Computed values

formula & symmetry & system & theory & remark & result \\
\hline
SnVS4 & #13 & neutral S_{Sn}, 24-atom cell & TASK & - & density of electronic states g(E) within roughly 0.4 eV on either side of the Fermi level 0.285 states/eV per atom; spin polarisation near the Fermi level 94.34 %; total spin magnetic moment of the cell 4 μ_B; maximum site-projected spin moment 1.679 μ_B \\
L12 CrPd3 & Pm-3m & neutral Cr-on-Pd antisite, 32-atom cell & DFT-HSE06 & - & total spin magnetic moment of the cell 3.887 μ_B; maximum site-projected spin moment 3.878 μ_B \\
Mg2Au3AgHg3 & Cm & - & MACE-MPA-0 (machine-learned potential) & - & bulk modulus K 65 GPa \\
ScLuS2Br2 & #25 & nanosheet, 1 layer & MACE-MPA-0+D3(BJ) (machine-learned potential) & - & cleavage energy Ecl 0.3 J/m² \\
Mo2TaCN2 & #187 & neutral V_{Ta}, 24-atom cell & rev-vdW-DF2 & - & density of electronic states g(E) within roughly 0.4 eV on either side of the Fermi level 0.315 states/eV per atom \\
AlGa5P5As & #156 & - & CAM-B3LYP & - & theoretical widest DOS gap near the Fermi level EF 4.477 eV; theoretical HOMO-LUMO energy gap ΔEHL 4.477 eV \\
ZrSnBr6 & #12 & In_{Sn}, 1 in 4 & DD-RSH-CAM & - & theoretical HOMO-LUMO energy gap ΔEHL 1.145 eV; total spin magnetic moment of the cell 1 μ_B; maximum site-projected spin moment 0.338 μ_B \\
Pd2Ni2PtLa & #65 & - & DFT-PBEsol & - & transverse acoustic velocity vT in polycrystalline form 2.478 km s⁻¹; θD from elastic constants 325.3 K \\
MoTa2Ti(010) surface & #71 & 4.6 Å film & DFT-PBEsol & - & density of electronic states g(E) within roughly 0.2 eV on either side of the Fermi level 1.407 states/eV per atom \\
AuSb & Pnma & Bi substituting for Sb, 1 in 16 & DFT (LDA) & doubtful: it includes the strain energy of another functional's geometry & substitution energy 0.0 eV \\
MoVTa4 & #123 & - & r²SCAN+SOC & doubtful: it includes the strain energy of another functional's geometry & heat of formation -0.1 eV atom⁻¹ \\
AuCu & R-3m & - & r²SCAN+SOC & - & density of electronic states g(E) within roughly 0.2 eV on either side of the Fermi level 0.299 states/eV per atom; Fermi-surface average of vF 11.16 10⁵ m/s \\